Calculated properties

Br1 N7 Zr6 [P1] (near pair) was studied in SOGGA (remark: doubtful: the cells may differ in a second way, such as a distortion that only some of them made, so their differences needn't come from the stated change), where its interaction energy of the pair (negative for attraction) equals -5.843 eV. Within r²SCAN, HfSc7As4 [I-42m] is found to have a reflectance at 589 nm of 39.89 %, a refractive index at 589 nm of 2.844, an extinction coefficient at 589 nm of 2.037, a refractive index at 193 nm of 1.707 and an extinction coefficient at 193 nm of 2.213. Within GGA-PBEsol, a Hg substitutional on In (site 1 of 7) in In11 Ti5 [P4mm] (substituted fraction x = 1/22) is found to have a substitution energy of 0.08 eV. Within HISS, Co3 Cu10 Ni1 [C2] is found to have a theoretical band gap of 0.00 eV. ordered Mg₄Ta₁.₅Nb₀.₅O₉ [P3] was studied in HSE, where its energy of formation equals -2.95 eV per atom. Within HSE, a neutral interstitial B atom in Mo2 Pt1 Rh1 [P4/mmm] (cell size N_atoms = 32) is found to have a density of states within about 0.4 eV of the Fermi level of 0.515 states/eV per atom. Within vdW-DF2, a P substitutional on N (next to 2 Nb and 4 Ti) in C2 N3 Nb2 Ti3 [I4/mmm] (substituted fraction x = 1/15) (remark: doubtful: it includes the strain energy of another functional's geometry) is found to have a substitution energy of 2.63 eV. An In substitutional on Ga (8-fold site) in Co4 Ga3 Mg1 [R3̄m] (substituted fraction x = 1/12) was studied in HSE, where its density of states within about 0.4 eV of the Fermi level equals 0.204 states/eV per atom. Within LDA, a Sn substitutional on Mg in Ge1 Ir1 Mg1 Ru1 [F4̄3m] (substituted fraction x = 1/8) (remark: doubtful: it includes the strain energy of another functional's geometry) is found to have a substitution energy of 0.41 eV. Within PET-MAD-S 1.6 (machine-learned potential), As5 Ga2 In4 P1 [Pm] is found to have a shear modulus (Hill average) of 30.28 GPa, a Young's modulus (Hill average) of 77.57 GPa, a Poisson's ratio (Hill average) of 0.281 and a Vickers hardness (empirical estimate) of 4.573 GPa. Within r²SCAN+rVV10+SOC, Ni4Cu3Al [Pmm2] is found to have a density of states within about 0.4 eV of the Fermi level of 0.759 states/eV per atom. A Tl substitutional on Pb in orthorhombic lead dichloride (substituted fraction x = 1/8) was studied in LDA (remark: doubtful: the moment doesn't fit the electron count, so bands are partly filled on this k-mesh), where its net spin moment of the cell equals 0.806 μB and its largest spin moment on one atom equals 0.223 μB.